Calculated properties

formula, symmetry, system, theory, result
CdHg7S6Se2, P3m1, -, Stillinger-Weber (force field), Hill-averaged shear modulus G_H 24.35 GPa; polycrystalline Young's modulus (Hill) 64.71 GPa; elastic modulus C11 97.55 GPa; elastic modulus C12 47.83 GPa; elastic modulus C13 43.46 GPa; elastic modulus C33 102.1 GPa
LaNiO6Br, P312, using the LaNiO6I cell parameters, r²SCAN, Hill-averaged shear modulus G_H 48.86 GPa; polycrystalline Young's modulus (Hill) 127.0 GPa; elastic modulus C11 193.9 GPa; elastic modulus C12 83.77 GPa; elastic modulus C13 60.79 GPa; elastic modulus C33 159.5 GPa
Pb4SnSeTe4, I4/mmm, -, GFN1-xTB (tight binding), Hill-averaged shear modulus G_H 48.85 GPa; polycrystalline Young's modulus (Hill) 125.3 GPa; elastic modulus C11 163.5 GPa; elastic modulus C12 140.5 GPa; elastic modulus C13 -17.08 GPa; elastic modulus C33 322.4 GPa
LaAuGa6, P4/mmm, -, PET-OMAD-S (machine-learned potential), Hill-averaged shear modulus G_H 15.62 GPa; polycrystalline Young's modulus (Hill) 43.73 GPa; elastic modulus C11 80.92 GPa; elastic modulus C12 75.37 GPa; elastic modulus C13 59.22 GPa; elastic modulus C33 108.2 GPa
Cd3HgS2Te2, Pmm2, -, Stillinger-Weber (force field), Hill-averaged shear modulus G_H 23.37 GPa; polycrystalline Young's modulus (Hill) 60.57 GPa; Poisson's ratio (Voigt–Reuss–Hill average) 0.296; polycrystalline P-wave velocity 3.633 km s⁻¹; transverse sound velocity v_t of the polycrystalline aggregate 1.956 km s⁻¹; Debye temperature derived from elastic moduli 211.3 K
MnIrCoGe, F-43m, -, MACE-MPA-0 (machine-learned potential), Hill-averaged shear modulus G_H 47.40 GPa; polycrystalline Young's modulus (Hill) 132.7 GPa; elastic modulus C11 241.2 GPa; elastic modulus C12 210.3 GPa; elastic modulus C44 95.87 GPa; Poisson's ratio (Voigt–Reuss–Hill average) 0.400
Nb3Mo3PbGe, R3, -, PET-OMAD-S (machine-learned potential), Hill-averaged shear modulus G_H 82.35 GPa; polycrystalline Young's modulus (Hill) 215.3 GPa; elastic modulus C11 292.9 GPa; elastic modulus C12 129.2 GPa; elastic modulus C13 138.2 GPa; elastic modulus C33 281.7 GPa
InGa2Al4N7, R3m, -, PET-MAD-S 1.6 (machine-learned potential), Hill-averaged shear modulus G_H 106.5 GPa; polycrystalline Young's modulus (Hill) 268.4 GPa; elastic modulus C11 358.5 GPa; elastic modulus C12 109.0 GPa; elastic modulus C13 81.19 GPa; elastic modulus C33 419.5 GPa
AgSbSe, Pnma, -, PET-OMat-S (machine-learned potential), Hill-averaged shear modulus G_H 9.98 GPa; polycrystalline Young's modulus (Hill) 27.41 GPa; Poisson's ratio (Voigt–Reuss–Hill average) 0.373; polycrystalline P-wave velocity 2.951 km s⁻¹; transverse sound velocity v_t of the polycrystalline aggregate 1.328 km s⁻¹; Debye temperature derived from elastic moduli 143.2 K
Fe3CoNi4, P4/mmm, -, EAM (force field), Hill-averaged shear modulus G_H 59.30 GPa; polycrystalline Young's modulus (Hill) 157.1 GPa; elastic modulus C11 269.6 GPa; elastic modulus C12 46.61 GPa; elastic modulus C13 131.7 GPa; elastic modulus C33 182.4 GPa
PtAg6, I4/mmm, -, PET-OMat-S (machine-learned potential), Hill-averaged shear modulus G_H 27.88 GPa; polycrystalline Young's modulus (Hill) 76.64 GPa; elastic modulus C11 153.0 GPa; elastic modulus C12 63.53 GPa; elastic modulus C13 91.32 GPa; elastic modulus C33 116.7 GPa
WRu2Zn, Fm-3m, -, MACE-MPA-0 (machine-learned potential), Hill-averaged shear modulus G_H 106.5 GPa; polycrystalline Young's modulus (Hill) 286.1 GPa; elastic modulus C11 396.4 GPa; elastic modulus C12 258.0 GPa; elastic modulus C44 142.2 GPa; Poisson's ratio (Voigt–Reuss–Hill average) 0.343
Sr2LuAsO6, C2/m, -, r²SCAN, Hill-averaged shear modulus G_H 52.01 GPa; polycrystalline Young's modulus (Hill) 141.3 GPa; Poisson's ratio (Voigt–Reuss–Hill average) 0.359; polycrystalline P-wave velocity 5.879 km s⁻¹; transverse sound velocity v_t of the polycrystalline aggregate 2.761 km s⁻¹
In3Al2GaN5P, Cm, -, PET-OMat-S (machine-learned potential), "Hill-averaged shear modulus G_H 54.73 GPa; polycrystalline Young's modulus (Hill) 142.2 GPa; Poisson's ratio (Voigt–Reuss–Hill average) 0.299; theoretical Vickers hardness (H_v, empirical model) 8.264 GPa; polycrystalline P-wave velocity 5.986 km s⁻¹; transverse sound velocity v_t of the polycrystalline aggregate 3.207 km s⁻¹"
Li4FeP2, Immm, -, MACE-MPA-0 (machine-learned potential), Hill-averaged shear modulus G_H 9.46 GPa; polycrystalline Young's modulus (Hill) 23.64 GPa; Poisson's ratio (Voigt–Reuss–Hill average) 0.249; polycrystalline P-wave velocity 4.150 km s⁻¹; transverse sound velocity v_t of the polycrystalline aggregate 2.399 km s⁻¹; Debye temperature derived from elastic moduli 287.4 K
RhAu4, Immm, -, SevenNet-l3i5 (machine-learned potential), Hill-averaged shear modulus G_H 23.31 GPa; polycrystalline Young's modulus (Hill) 66.42 GPa; Poisson's ratio (Voigt–Reuss–Hill average) 0.425; polycrystalline P-wave velocity 3.224 km s⁻¹; transverse sound velocity v_t of the polycrystalline aggregate 1.167 km s⁻¹; Debye temperature derived from elastic moduli 152.6 K